Calculated properties

hexagonal LuAu2 in P6/mmm, hexagonal, +3.6% strain along the [0001] axis, no transverse cell relaxation
functional: DFT-r2SCAN
mean distance to the nearest neighbour: 2.853 Å
shortest distance from Au to its first shell of neighbours: 2.689 Å
longest distance from Au to its first shell of neighbours: 2.689 Å